First-principles data

HSE06 run on MgCdS2 (Pna21) finished: calculated smallest direct band-gap energy Eg,dir = 3.37 eV, calculated E_gap with SO coupling = 3.34 eV
r2SCAN run on ZnSnP2 (P-4m2), temperature: 775, phases: crystal finished: mean atomic volume of the crystalline phase from first-principles MD at 775 K = 22.99 Å³/atom
G0W0 from r2SCAN run on AlV(P2O7)2 (P-1, #2) finished: bandgap calculated with G0W0 = 3.60 eV
r2SCAN run on SrCu2ThS4 (P2/m, #10) finished: magnetic moment = 0.00 μB/atom